First-principles data

1. Li2SiF6 in #150: r2SCAN max. polar LO freq. 847 1/cm
2. Sr2ZrSnO6 in P21/c: r2SCAN max. polar LO freq. 728 1/cm
3. Ca2Pt3O8 in R-3m: r2SCAN max. polar LO freq. 661 1/cm
4. anticotunnite Li2S: r2SCAN max. polar LO freq. 499 1/cm
5. Ca3AsBr3 in #221: r²SCAN and r²SCAN+rVV10 max. polar LO freq. 259 1/cm
6. Bi4MnS7 in #12: r²SCAN and PBEsol+U max. polar LO freq. 305 1/cm
7. Na2Te4O9 in #2: r2SCAN max. polar LO freq. 819 1/cm
8. K2NiF4-type La2CoO4: r²SCAN+U and HSE06 max. polar LO freq. 713 1/cm
9. Ca2MgMoO6 in #14: r2SCAN max. polar LO freq. 774 1/cm
10. K3P in P63/mmc: r²SCAN and r²SCAN+rVV10 max. polar LO freq. 210 1/cm
11. BaMn3(P2O7)2 in #14: r²SCAN+U and HSE06 max. polar LO freq. 1228 1/cm
12. La3Y13O24 in C2: r2SCAN max. polar LO freq. 608 1/cm
13. KBePO4 in Pna21: r2SCAN max. polar LO freq. 1257 1/cm
14. BaPb2BrF5 in P4/nmm: r2SCAN max. polar LO freq. 382 1/cm
15. LaY3Sc4O12 in #6: r2SCAN max. polar LO freq. 695 1/cm
16. MgVO2 in Fd-3m: r²SCAN+U and HSE06 max. polar LO freq. 657 1/cm